Simulation summary

HCOOH(a) → HCO(a) + OH(a) on oxygen-precovered ruthenium (0001) at 5.9 O nm⁻², 1.02 nm² cell by harmonic transition-state theory on optB88-vdW//rev-vdW-DF2 (remark: the same calculation in rev-vdW-DF2 missed its lab check on clean surfaces' barriers; the barrier may be too high, as the path starts above the reactants' lowest state; any barrier to entering the layer is left out) → base-10 logarithm of the reaction probability per incident gas molecule at 300 °C, if not blocked by the layer -3.0
the reaction Ir(CH2CHCHCH2)(Cp)* → Ir(CH2CHCHCH2)* + (Cp)* on Ir(211) precovered with 7.7 NH per nm², 1.82 nm² cell by harmonic transition-state theory on RPBE//rev-vdW-DF2 (remark: any barrier to entering the layer is left out; may be too fast, as any rise to the separated fragments isn't counted) → base-10 logarithm of the reaction probability per incident gas molecule at 300 °C, if not blocked by the layer -31.1
(CH₃)₃CNH₂* → CH₃C(CH₂)(CH₃)NH₂* + H* on EtCp-precovered Rh(111) (1.9 EtCp/nm²), 1.57 nm² cell by harmonic transition-state theory on r2SCAN+rVV10//rev-vdW-DF2 (remark: the same calculation in rev-vdW-DF2 missed its lab check on clean surfaces' barriers; any barrier to entering the layer is left out; the slab's lower magnetic state isn't used; may be too fast, as any rise to the separated fragments isn't counted) → base-10 logarithm of the reaction probability per incident gas molecule at 300 °C, if not blocked by the layer -0.2
reaction SiH3N(CH3)2* → N(CH3)2* + SiH3* on Ru/Si-terminated CsCl-type RuSi(110) precovered with 2.1 tmm per nm², 0.97 nm² cell, tmm: trimethylenemethane by harmonic transition-state theory on RPBE//rev-vdW-DF2 (remark: the layer rearranges into a higher form than its reference, and a lower one may exist; only an estimate, as no saddle converged; may be too fast, as any rise to the separated fragments isn't counted) → base-10 logarithm of the reaction probability per incident gas molecule at 300 °C, if not blocked by the layer -18.7
CH₃OH* → CH₂OH* + H* on Mo(321) precovered with 6.3 Br/nm², 1.11 nm² cell by harmonic transition-state theory on rev-vdW-DF2 (remark: this method missed its lab check on clean surfaces' barriers; the layer rearranges into a higher form than its reference, and a lower one may exist; any barrier to entering the layer is left out) → base-10 logarithm of the reaction probability per incident gas molecule at 300 °C, if not blocked by the layer -6.1
reaction Co(acac)3* → Co(CH3C(O)CHC(CH2)O)(acac)2* + H* on Si-terminated CoSi2(111) precovered with 6.1 H per nm², 1.49 nm² cell, acac: acetylacetonate by harmonic transition-state theory on rev-vdW-DF2 (remark: this method missed its lab check on clean surfaces' barriers; any barrier to entering the layer is left out; may be too fast, as any rise to the separated fragments isn't counted) → base-10 logarithm of the reaction probability per incident gas molecule at 300 °C, if not blocked by the layer -7.4
I transfer to the surface (AlI₃* → AlI₂* + I*) on the Al-terminated Al₃Ta(110) slab with a preadsorbed Cl layer of 8.6 atoms nm⁻², 1.4 nm² cell by harmonic transition-state theory on r2SCAN+rVV10//rev-vdW-DF2 (remark: the same calculation in rev-vdW-DF2 missed its lab check on clean surfaces' barriers; the layer has a lower arrangement that the search missed; the surface itself rearranges; counts from the reactant's rearranged layer; may include a further rebuilding of the surface; may be too fast, as any rise to the separated fragments isn't counted) → base-10 logarithm of the reaction probability per incident gas molecule at 300 °C, if not blocked by the layer -9.6
the reaction Ru(chd)(CO)3* → Ru(CO)3* + chd* on Al-terminated RuAl(100) precovered with 4.3 C2H5 per nm², 1.61 nm² cell, chd: 1,3-cyclohexadiene by harmonic transition-state theory on rev-vdW-DF2 (remark: this method missed its lab check on clean surfaces' barriers; any barrier to entering the layer is left out; may be too fast, as any rise to the separated fragments isn't counted) → base-10 logarithm of the reaction probability per incident gas molecule at 300 °C, if not blocked by the layer -7.5
the reaction Ti(CH3)2Cp2* → Ti(CH2)(CH3)Cp2* + H* on Si-terminated C54-TiSi2(111) precovered with 13.2 H per nm², 1.82 nm² cell by harmonic transition-state theory on r2SCAN+rVV10//rev-vdW-DF2 (remark: the same calculation in rev-vdW-DF2 missed its lab check on clean surfaces' barriers; the layer has a lower arrangement that the search missed; the barrier may be too high, as the path starts above the reactants' lowest state; the surface itself rearranges; counts from the reactant's rearranged layer; the top may be too high, as its layer is in a higher form than the reactant's; the search may have missed a lower arrangement of the layer; may include a further rebuilding of the surface; only an estimate, as no saddle converged; may be too fast, as any rise to the separated fragments isn't counted) → base-10 logarithm of the reaction probability per incident gas molecule at 300 °C, if not blocked by the layer -17.0